hohmannite (Fe2O(SO4)2·8H2O) (space group P-1, #2); r²SCAN+U+rVV10; elastic tensor component C45: 3.3 GPa; elastic tensor component C46: 5.9 GPa; elastic tensor component C56: -1.4 GPa
TiTaCrRh (space group P4mm); r²SCAN; elastic tensor component C11: 362 GPa; elastic tensor component C12: 152 GPa; elastic tensor component C13: 139 GPa; elastic tensor component C33: 375 GPa; elastic tensor component C44: 47.6 GPa; elastic tensor component C66: 62.7 GPa
Cu2RhZn6 (space group C2/m, #12); r²SCAN; elastic tensor component C11: 198 GPa; elastic tensor component C12: 112 GPa; elastic tensor component C13: 83.9 GPa; elastic tensor component C22: 163 GPa; elastic tensor component C23: 117 GPa; elastic tensor component C33: 178 GPa
CrP2RbS4Se3 (space group C2, #5); r²SCAN+rVV10; elastic tensor component C11: 72.0 GPa; elastic tensor component C12: 16.0 GPa; elastic tensor component C13: 11.1 GPa; elastic tensor component C22: 51.7 GPa; elastic tensor component C23: 8.9 GPa; elastic tensor component C33: 28.2 GPa
CoGeTi (space group P-62m, #189); r²SCAN; elastic tensor component C11: 264 GPa; elastic tensor component C12: 91.5 GPa; elastic tensor component C13: 138 GPa; elastic tensor component C33: 254 GPa; elastic tensor component C44: 111 GPa
VMo2Ir3 (space group Pmmm); r²SCAN; elastic tensor component C44: 190 GPa; elastic tensor component C55: 85.0 GPa; elastic tensor component C66: 209 GPa
O4TaY (space group P2_1/c, #14); r²SCAN; elastic tensor component C46: 1.6 GPa
AlCaZn11 (space group C2/m, #12); r²SCAN; elastic tensor component C11: 130 GPa; elastic tensor component C12: 49.9 GPa; elastic tensor component C13: 52.3 GPa; elastic tensor component C22: 147 GPa; elastic tensor component C23: 55.6 GPa; elastic tensor component C33: 147 GPa